Simulation summary

Formula  Symmetry  Functional  Remark  Enthalpy of mixing ΔH_mix from the P4/mmm end members Ta₂NbMo₃ and Ta₂NbW₃ [meV per atom]
Ta4Nb2MoW5  I4mm  DFT (LDA)  doubtful: it includes the strain energy of another functional's geometry  0.149